We ran DFT (r2SCAN) on Ta2Ge (space group Pnma, #62) and found that its cell length a is 6.803 Å, its b-axis length is 3.523 Å and its c-axis lattice parameter is 8.444 Å.
When the point defect Zn_{In} (5-fold site) in Mg3In2O6 (space group R3m, #160) (1 of 6 replaced) is calculated with DFT (r2SCAN), the cell length a is 3.364 Å, the c-axis lattice parameter is 41.78 Å, the mean dopant-site bond length (CN = 5) is 2.128 Å and the relative variation of the volume per atom is -2.630 %.
We ran DFT (r2SCAN) on Cd substituting for La in T′-La2CuO4 (space group I4/mmm) (1 in 10) and found that its cell length a is 3.970 Å, its c-axis lattice parameter is 12.66 Å, its mean dopant-site bond length (CN = 4) is 2.264 Å and its relative variation of the volume per atom is -0.797 %.
We ran hybrid DFT (HSE06) on Ca2HfPbO6 (space group P21/c) and found that its cell length a is 5.599 Å, its b-axis length is 5.802 Å, its c-axis lattice parameter is 9.799 Å, its ρ_calc is 7.127 g cm⁻³, its average nearest-neighbor distance is 2.136 Å and its cell angle beta (conventional cell) is 124.7 °.